L10-ordered GaMn, at 3 gigapascals | r²SCAN (remark: without LO-TO splitting) | highest zone-center phonon 261 cm-1